We ran GGA-PBEsol on monoclinic Al₂Ga₂N₂PAs [Cm] and found that its theoretical bandgap energy is 0.00 eV.
We ran optB86b-vdW on Ba2SnPbO6 [P4/mmm] and found that its electronic DOS in a window of about ±0.2 eV centered on the Fermi energy is 0.241 states/eV per atom.
When tetragonal ordered Ga₀.₂Al₀.₈As₀.₈Sb₀.₂ [I4̄m2] is calculated with GGA-PBEsol, the volume per atom is 24.1 Å³ per atom.
When triclinic C₂₈H₂₄N₂O₄S₄ [P1̄] is calculated with HSE06+D3(BJ), the theoretical bandgap energy is 1.77 eV.
We ran vdW-DF2 on GeAs2Te4 [R3m] (R3m order with 20% unlike pairs) (remark: doubtful: it includes the strain energy of another functional's geometry) and found that its configurational energy relative to the ordered R3̄m structure containing 40% unlike pairs is -15.53 meV atom⁻¹.
We ran r2SCAN meta-GGA on tetragonal Ca₂Ir₄CdSi₃ [P4̄m2] and found that its stiffness matrix element C33 is 229.5 GPa, its stiffness matrix element C44 is 36.20 GPa, its Poisson's ratio νH in the Hill approximation is 0.357, its polycrystalline longitudinal sound velocity is 4.727 km/s, its vt (polycrystal) is 2.226 km/s and its θD from elastic constants is 286.8 K.
When tetragonal SrMnSb [P4/nmm] (at 4.5 GPa) is calculated with r2SCAN meta-GGA, the magnetic moment is 1.32 μB/atom.
We ran GGA-PBEsol on cubic TaW₂Ag [Fm3̄m] and found that its formation energy per atom is 0.62 eV per atom.
When AlB2-type TaB2 [P6/mmm] is calculated with WC, the electronic DOS in a window of about ±0.2 eV centered on the Fermi energy is 0.325 states/eV per atom and the ⟨vF⟩ is 8.912 10⁵ m/s.
We ran optB88-vdW on Cs2AgAuCl6 [I4/mmm] (+0.8% uniaxial strain along [001]) and found that its electron effective mass is 0.30 m₀.
We ran HSE06 hybrid DFT on hexagonal Ba₂PbBr₃I₃ [P6̄2c] and found that its volume per atom is 36.0 Å³ per atom.
When tetragonal V₅Mn₄Cu [P4/mmm] is calculated with GGA-PBEsol, the electronic DOS in a window of about ±0.2 eV centered on the Fermi energy is 0.576 states/eV per atom.
When BaSbSe2F [P21/c] is calculated with rVV10, the electron effective mass is 0.41 m₀.
We ran SevenNet-0 (machine-learned potential) on hexagonal La₂AuCdSi₂ [P6̄m2] (remark: without LO-TO splitting) and found that its maximum zone-center phonon frequency (no LO-TO splitting) is 266 1/cm.
We ran r2SCAN meta-GGA on cubic FeN [F4̄3m] (in the ZnN lattice) and found that its magnetic moment is 1.92 μB/atom.
We ran AM05 on tetragonal Y₂PdMn₃Ga₄ [P4̄m2] and found that its electronic DOS in a window of about ±0.2 eV centered on the Fermi energy is 0.746 states/eV per atom, its near-EF spin polarization is -16.72 % and its maximum spin magnetic moment on a single atom is 3.393 Bohr magnetons.
We ran r2SCAN meta-GGA on rhombohedral ordered Hg₀.₅Cd₀.₅Te [R3m] (remark: doubtful: the gap is so narrow that the bands may be inverted) and found that its hole effective mass (harmonic mean over directions) is 0.061 m₀.
When monoclinic SnSc₂Se₂Te₂ [C2] (C2-type ordering) is calculated with GGA-PBEsol, the formation energy per atom is -1.01 eV per atom.
We ran HSE06 hybrid DFT on trigonal Mg₂SiSe₄ [P3̄m1] and found that its density ρ is 3.997 g/cm3, its average nearest-neighbor distance is 2.402 Å, its a is 7.754 Å, its lattice parameter c is 6.264 Å and its mean first-shell distance ⟨R⟩ for the Se site is 2.285 Å.
We ran r2SCANh on MgPbP2 [I-42d] (+0.8% uniaxial strain along [001]) and found that its theoretical smallest valence-to-conduction band gap at the same k-point is 1.236 eV and its median optical excitation energy is 3.821 eV.
When orthorhombic HfMoW₂Si₄ [Pmmm] is calculated with DFT-LDA, the theoretical bandgap energy is 0.00 eV.
When cubic Ag₃P [Pm3̄m] is calculated with MACE-MPA-0 (machine-learned potential), the formation energy per atom is 0.24 eV per atom.
We ran DFT-LDA on monoclinic Ba₂WAuO₆ [C2/m] (remark: doubtful: it includes the strain energy of another functional's geometry) and found that its formation energy per atom is -2.57 eV per atom.
We ran PET-MAD-S 1.6 (machine-learned potential) on trigonal AlBNAs [P3m1] and found that its stiffness matrix element C11 is 130.5 GPa, its stiffness matrix element C12 is 179.9 GPa, its stiffness matrix element C13 is 17.12 GPa, its stiffness matrix element C33 is 99.69 GPa and its stiffness matrix element C44 is -85.63 GPa.